First-principles data

- Ir2P in Fm-3m, neutral O interstitial, 24-atom cell, P-rich: MACE-MPA-0 (machine-learned potential) formation energy E_f 2.45 eV
- Ga3P2As in P3m1, neutral As-on-P antisite (site 2 of 2), 24-atom cell, from the pure elements: PBEsol formation energy E_f 0.20 eV
- GaAlO3 in No. 148, neutral aluminum antisite on the gallium site, 40-atom host supercell, chemical potentials taken from the elemental phases: MS2 (remark: doubtful: it includes the strain energy of another functional's geometry) formation energy E_f -2.97 eV
- Mo6GaAl in Pm-3, neutral Ga vacancy, 32-atom cell, from the pure elements: PBEsol formation energy E_f 3.72 eV
- AgCuIn2S4 in No. 82, neutral silver antisite on the copper site, 32-atom host supercell, chemical potentials taken from the elemental phases: PET-OMat-S (machine-learned potential) formation energy E_f 0.27 eV
- InAl3O6 in R3, neutral Al-on-In antisite, 40-atom cell, from the pure elements: LDA (remark: doubtful: it includes the strain energy of another functional's geometry) formation energy E_f -3.47 eV
- NbSe2 in No. 194, neutral hydrogen at an interstitial site, niobium-rich, 24 atoms/cell: optB88-vdW (remark: doubtful: it includes the strain energy of another functional's geometry) formation energy E_f -0.54 eV
- CdZnSSe in No. 156, neutral hydrogen at an interstitial site, 36-atom host supercell, chemical potentials taken from the elemental phases: MACE-MPA-0 (machine-learned potential) formation energy E_f 0.76 eV